Formula & Symmetry & System & Functional & Density of states within about 0.4 eV of the Fermi level [states/eV per atom] \\
\hline
Hf$_{2}$Pd$_{3}$In & P-3m1 & Cd$_\text{In}$ defect, 1/6 substitution & r²SCAN+SOC & 0.572 \\
ZrTaIr$_{2}$Si$_{2}$ & P2$_{1}$/m & Nb$_\text{Ta}$ defect, 1/4 substitution & HSE & 0.364 \\
Ti6ZnBi & Pm-3 & Pb substituting for Bi, 1 in 4 & GGA-PBEsol & 1.363 \\
Ca$_{4}$HfNb$_{3}$N$_{8}$ & R-3m & O$_\text{N}$ defect (next to 3 Ca and 3 Nb), dopant: O, 12.5% & vdW-DF3-opt1 & 0.328 \\